Computed values

With DFT-HSE06, we obtain for a Ca-for-Ti substitution in LN-type zinc metatitanate (1 in 8) (remark: doubtful: it includes the strain energy of another functional's geometry) a ΔE_sub of 7.31 eV.

Calculations on CoGa2 in P4/mmm with DFT-r2SCAN yield a density ρ of 7.530 g/cc, a ⟨dNN⟩ of 2.427 Å, a cell parameter a of 4.082 Å, a lattice parameter c of 2.626 Å and a mean bond length at the Ga site for 15-fold coordination of 3.068 Å.

With DFT (LDA), we obtain for a sheet of Ge4SSe3 in Cmc21 (2 layers) a CBM effective mass of 0.23 mₑ.

Calculations on Na3Bi3ZrS8 in R-3m with MACE-MPA-0 (machine-learned potential) yield an arithmetic mean of the Voigt and Reuss shear moduli of 21.93 GPa, a modulus of elasticity (Hill average) of 54.73 GPa, an elastic tensor component C11 of 83.10 GPa, an elastic tensor component C12 of 23.79 GPa, an elastic tensor component C13 of 19.01 GPa and an elastic tensor component C33 of 48.17 GPa.

With r2SCAN+SOC, we obtain for the (101) facet of Al₂CuSe₄ in I4̄2m, No. 121 (19.1 Å film) an electron work function of 5.98 eV.

With DFT (LDA), we obtain for a neutral Sb vacancy defect in Ge₂S₃Sb in P1̄, No. 2 (36-atom cell) an electronic DOS in a window of about ±0.4 eV centered on the Fermi energy of 0.216 states/eV per atom.

With vdW-DF3-opt1, we obtain for IrTa₇ in Pm3̄, No. 200 an electronic DOS in a window of about ±0.4 eV centered on the Fermi energy of 0.900 states/eV per atom.

Calculations on Ta2Pt in I4/mmm with DFT-PBEsol yield a cell volume per atom of 16.6 A^3/atom.

Calculations on a Cd-for-Al substitution (next to 1 As and 3 P) in Al₆AsP₅ in C222, No. 21 (1 in 24) with MACE-MPA-0 (machine-learned potential) yield a ΔE_sub of 1.21 eV.

With TM, we obtain for the (0001) facet of Fe₃Mn in P6₃/mmc, No. 194 (5.8 Å film) an electron work function of 4.66 eV.

With DFT-HSE06, we obtain for the (100) surface of CaMnRhP2 in I-4m2 (5.9 Å film) (remark: doubtful: it includes the strain energy of another functional's geometry) a surface energy of 0.59 J/m^2.

Calculations on Al₂AsIn₆N₄P₃ in Cm, No. 8 with DFT-r2SCAN yield a density ρ of 4.752 g/cc, a ⟨dNN⟩ of 2.154 Å, a cell parameter a of 12.38 Å, a b-axis length of 7.502 Å, a lattice parameter c of 8.946 Å and a ∠(a, c) of the conventional cell of 125.6 °.

With DFT-PBEsol, we obtain for NbRuV₄ in Amm2, No. 38 a computed band gap of 0.00 eV.

With DFT-PBEsol, we obtain for the (001) facet of AuBaMg₂ in Cmcm, No. 63 (12.6 Å film) an electron work function of 3.20 eV.

With r2SCAN+D3(BJ)-ATM, we obtain for the (100) facet of AgAu₂GeSr in Imm2, No. 44 (8.8 Å film) an electronic DOS in a window of about ±0.2 eV centered on the Fermi energy of 0.374 states/eV per atom.

With DFT-PBEsol, we obtain for the (0001) facet of Cu₂Sn₃ in R3̄c, No. 167 (10.5 Å film) an electron work function of 4.28 eV.